1. InGaZnO4 in the amorphous state, Ga atom (bonded to 4 O and 1 H; to 4 O without the defect; 1.75 Å from the defect) at an O vacancy holding two H (charge 0; as two H on metals; the missing O was bonded to 2 Ga and 1 Zn; nearest metals Ga at 1.9 Å, Zn at 2.1 Å, Ga at 2.5 Å, Ga at 3.1 Å and Zn at 3.4 Å): LAK on r2SCAN geometries (remark: such values missed their lab check; a learned potential made the glass; the sign means little, as η is near 1) ⁷¹Ga quadrupolar coupling constant C_Q 17.7 MHz